Simulation summary

Crystal & Theory & Remark & Length of the breaking Ti-H bond in the transition state [angstrom] & H–H distance at the transition state (forming bond) [angstrom] & Magnitude of the imaginary vibrational wavenumber at the saddle point, slab kept rigid [1/cm] & net Bader charge of the adsorbate at the transition state [e] & ΔZPE‡ (forward) [eV] \\
\hline
the reaction TiHCl3* + H* → TiCl3* + H2* on Al-terminated γ-TiAl(110) & rev-vdW-DF2 & the saddle is only one stage's, and another may be higher; DFT didn't follow the whole path & 1.82 & 1.29 & 590 & -1.72 & -0.06 \\